DFT results

We ran r2SCAN on Pd migration by the vacancy mechanism in Ti2CN (I41/amd) (an ordered alloy, on Ti's site, paired with a vacancy of Ti) and found that its Bader charge on Pd at the saddle point is 0.32 e, its transition-state palladium magnetic moment is 0 μ_B, its transition-state relaxation volume is 7.8 Å^3, its shortest Pd-C interatomic distance at the saddle point is 2.05 Å, its shortest Pd-N interatomic distance at the saddle point is 2.14 Å and its shortest Pd-Ti interatomic distance at the saddle point is 2.48 Å.